{"compound": "unsupported (112̄0) slab of corundum-type α-Al₂O₃ (space group R3̄c) containing 3 cation layers", "system": "clean slab, indexed to a 4.8 × 4.8 × 13.0 Å bulk cell", "method": "one-shot HSE06 on r²SCAN+rVV10 orbitals and geometries", "remark": "not checked against measurements; it may have no barrier to the lower form; only metastable; the k-mesh can miss a band edge", "χ (bulk CBM, two-surface average) [eV]": 1.60}
{"compound": "substrate-free HfO₂ film 8 cation layers thick, cut parallel to the (100) plane of the tetragonal P42/nmc crystal", "system": "indexing cell 3.6 Å × 3.6 Å × 5.2 Å, HF uptake of 3 per 37 Å² per side", "method": "r²SCAN+rVV10", "remark": "not checked against measurements; it may have no barrier to the lower form; sensitive to the arrangement of H; only metastable; the k-mesh can miss a band edge", "χ (bulk CBM, two-surface average) [eV]": 2.65}
{"compound": "substrate-free Hf₀.₅Zr₀.₅O₂ film 6 cation layers thick, cut parallel to the (110) plane of the non-polar Pbcn crystal", "system": "Miller indices referred to a 5.0 × 5.7 × 5.2 Å cell, alternating Hf and Zr planes, clean surface", "method": "r²SCAN+rVV10", "remark": "not checked against measurements; the k-mesh can miss a band edge", "χ (bulk CBM, two-surface average) [eV]": 1.72}
{"compound": "free-standing rutile (P42/mnm) TiO₂(101) slab with 6 cation layers", "system": "ε_xx = ε_yy = +2%, clean slab", "method": "one-shot HSE06 on r²SCAN+rVV10 orbitals and geometries", "remark": "not checked against measurements; one-shot gaps come out too wide in this compound; the k-mesh can miss a band edge", "χ (bulk CBM, two-surface average) [eV]": 3.67}